* RuAl (CsCl prototype) with Al replaced by Ru at the Σ5 [001](310) STGB, solute coverage of 1.18 nm⁻²: r2SCAN meta-GGA (remark: not checked against measurements) segregation energy relative to the equivalent site in bulk RuAl (negative if bound), most stable site -0.43 eV